Formula  System  Method  Remark  κL (300 K, boundary MFP 20 nm) [W/(m K)]  κL (300 K, boundary MFP 100 nm) [W/(m K)]  κL (300 K, boundary MFP 1000 nm) [W/(m K)]
4H-silicon carbide  La_{Si}, 4H structure, k site of the Si sublattice, defect charge -1, 1e20 defects per cm³, phonon-carrier scattering excluded, isotropic average  r2SCAN + T-matrix and Boltzmann transport  this method missed its lab check on dopants that give free carriers; the defect's scattering is probably a little low  24.6  51.1  77.1